DFT results

Calculations on a hydroxyl's O at interstitial H (charge +1) in InGaZnO4 with an amorphous structure with r²SCAN with a full core hole (remark: such values missed their lab check; a learned potential made the glass; some sites aren't minima in HSE06; some sites include a lasting rearrangement of the glass) yield a shift of the onset of the O K-edge absorption (relative to the same atom without the defect, mean over the 4 sites where it's bonded to 1 Ga and 1 Zn) of 1.73 eV, a shift of the onset of the O K-edge absorption (relative to the same atom without the defect, mean over the 7 sites where it's bonded to 1 Ga and 2 Zn) of 2.01 eV, a shift of the onset of the O K-edge absorption (relative to the same atom without the defect, mean over the 6 sites where it's bonded to 2 In and 1 Ga) of 2.02 eV, a shift of the onset of the O K-edge absorption (relative to the same atom without the defect, mean over the 4 sites where it's bonded to 2 In and 1 Zn) of 1.87 eV, a shift of the onset of the O K-edge absorption (relative to the same atom without the defect, mean over the 3 sites where it's bonded to 3 In) of 2.13 eV and a shift of the onset of the O K-edge absorption (relative to the same atom without the defect, mean over the 8 sites where it's bonded to 1 In and 1 Ga) of 1.86 eV.